First-principles data

Crystal	Case	Method	Remark	X-ray absorption onset E_onset at the O K edge (0.25 Mb criterion) [eV]	E_centroid (O K-edge XAS, 528–548 eV) [eV]	Position of the 1st of 3 absorption peaks at the O K edge [eV]	Energy position of oxygen K-edge XANES peak 2 of 3 [eV]	Photon energy at the 3rd of 3 O K-edge absorption maxima [eV]
amorphous InGaZnO4 of low density (4.75 g/cm³)	O atom (neighbours Ga at 1.89 Å (which has 4 O), Ga at 1.90 Å (4 O), In at 2.15 Å (5 O)), defect-free, quenched sample 2, 1 eV broadening, energy scale calibrated to ZnO's measured peak	LAK with a full core hole on r2SCAN geometries	such values missed their lab check; a learned potential made the glass	531.94	538.41	533.3	535.7	538.5